{"compound": "InNi4Y", "space_group": "#216", "system": "N_{i} (q = 0), 24 atoms per supercell, pure elements as reference", "method": "hybrid DFT (HSE06)", "remark": "doubtful: it includes the strain energy of another functional's geometry", "formation energy [eV]": 0.94}
{"compound": "InZnAuBa", "space_group": "#160", "system": "Zn_{Au} (q = 0), 32 atoms per supercell", "method": "DFT (r2SCAN)", "density of electronic states g(E) within roughly 0.4 eV on either side of the Fermi level [states/eV per atom]": 0.621}